{"formula": "niobium trialuminide (NbAl3)", "sg": "I4/mmm, No. 139", "case": "vacancy-mediated bismuth diffusion, on Al's site, paired with a vacancy of Al", "xc": "r²SCAN", "remark": "not checked against measurements; activation energies built on it missed their lab check", "activation energy for migration within the (001) plane [eV]": 1.25, "E_m (3D), upper bound [eV]": 2.15, "highest transition-state energy among the impurity hops, referenced to the ground-state impurity–vacancy complex [eV]": 0.83}
{"formula": "N_O in amorphous Ga-Zn oxide (Ga:Zn = 2:1)", "case": "at an O site originally bonded to Ga at 1.94 Å, Zn at 1.97 Å, Zn at 1.98 Å, Ga at 2.13 Å", "xc": "HISS", "remark": "a learned potential made the glass; not checked against measurements, and a related check on crystals missed; a single hole may be bound too weakly; one site in one model; includes a lasting rearrangement of the glass", "correlation energy U including structural relaxation [eV]": -0.67}
{"formula": "Ru(0001)-(2×2) with 0.25 ML of O in hcp sites", "case": "surface Ru atom (bonded to 9 Ru, and to Cl of the adsorbate; 1.2 Å below the adsorbate-free surface's top heavy atom; one of 2 alike) beside intact adsorbed WCl5, coverage 0.99 per nm²", "xc": "RPBE ΔSCF on r2SCAN+rVV10 geometries", "remark": "its lab check passed, but had no case like this", "Ru 3d5/2 core-level binding energy relative to E_F (calibrated against one experimental peak) [eV]": 279.69, "Ru 3d5/2 BE shift from the substrate signal [eV]": -0.30}
{"formula": "isolated slab with 6 metal-atom layers built from bulk ferroelectric Pca21 HfO2 in the (010) orientation", "case": "polar axis c, with 2 H2O taken up on each face per 26 Å² cell", "xc": "r2SCAN+rVV10", "remark": "this method missed its lab check; the bare film is only metastable", "[E(slab + n H2O) − E(bare slab) − n E(H2O)]/n [eV]": -2.027}
{"formula": "Si3H8* → SiH3SiHSiH3* + H* on I-precovered, Si-terminated NbSi2(10-12) (5.2 I/nm²)", "case": "1.53 nm² cell", "xc": "rev-vdW-DF2", "remark": "not checked against measurements; an adsorbed state may be short-lived; the surface itself rearranges; the layer rearranges into a higher form than its reference, and a lower one may exist", "energy change of the surface reaction, each species adsorbed on its own [eV]": -0.45}
{"formula": "polar orthorhombic (Pca2_1) Hf0.5Zr0.5O2, Sr on 3.12% of cation sites, compensating O vacancies on 1.56% of O sites, uncompensated O vacancies on 1.56% of O sites", "case": "stress-free, one quasi-random Zr16Hf15SrO62 cell, uniform polarization reversal through the tetragonal structure", "xc": "r2SCAN+rVV10", "transition-state cell volume normalised by the number of cation sites [Å³]": 33.82, "calculated band-gap energy (at the transition state) [eV]": 1.57}
{"formula": "a-InGaZnO (In:Ga:Zn = 3:2:1)", "case": "O atom (bonded to 2 In and 2 Ga at 1.90 to 2.41 Å), defect-free, quenched sample 3", "xc": "LAK on r2SCAN geometries", "remark": "such values missed their lab check; a learned potential made the glass", "¹⁷O quadrupole coupling constant (C_Q) [MHz]": -3.84}
{"formula": "initially bare Al(111), then modified (added Cl: 3.6 per nm²)", "case": "recoil ejection of Cl from the surface, kick along the outward normal to the Cl atom, which has 1 Cl-Al bond to the surface and is outermost, 0.83 nm² cell at 0 K, one trajectory after a recoil of 4.139 eV, the departing fragment being the kicked atoms with any ligands that hung on them, less any that have broken away", "xc": "r2SCAN molecular dynamics", "elevation gain of the departing fragment at 12.92 fs [Å]": 0.59, "elevation gain of the departing fragment at 24.31 fs [Å]": 1.03, "elevation gain of the departing fragment at 41.51 fs [Å]": 1.53, "elevation gain of the departing fragment at 88.75 fs [Å]": 2.01, "elevation gain of the departing fragment at 120.57 fs [Å]": 2.55}
{"formula": "V substituted at the Ru position in non-crystalline Ru50Zr50", "case": "mean over sites", "xc": "PBEsol on r2SCAN geometries", "remark": "not checked against measurements; a learned potential made the glass; some hops differ from the host atom's; sites were chosen for an easy hop of the host's atom", "E_b(solute–V_Ru), neighbouring pair, positive for attraction [eV]": -0.31}
{"formula": "single Rh impurity atom in H-free SiOC glass with 9% C", "case": "charge 0, mean over cells", "xc": "r²SCAN", "remark": "the glass is a bond-switching model", "Bader charge of Rh at the transition state of migration [e]": 0.10, "M_tot (migration transition state) [μ_B]": 1, "distance from Rh to its nearest atom at the transition state of migration [Å]": 2.15, "E_strain of the glass (transition state of migration) [eV]": 1.11}
{"formula": "[Cr(C3H2O4)(H2O)4]⁺(aq) = [Cr(C3H2O4)(OH)(H2O)3](aq) + H⁺(aq)", "case": "ligand, in any protonation state: malonate", "xc": "r2SCAN-D4/SMD//B3LYP-D4 with 12 explicit outer waters", "remark": "the same calculation in ωB97M-V/SMD missed its lab check; the method's mean absolute error on like measurements is 2.6 log units", "negative base-10 logarithm of the acid dissociation constant at 25 °C": 5.7}
{"formula": "gas-phase reaction Rh(hfac)(CO)2 + H2O → RhH(hfac)(OH)(CO)2", "case": "hfac: hexafluoroacetylacetonate", "xc": "ωB97M-V//ωB97X-D3(BJ)", "remark": "this method missed its lab check on activation energies", "enthalpy barrier at 298 K with respect to the free reactants on the singlet potential energy surface [kJ mol⁻¹]": 179.3}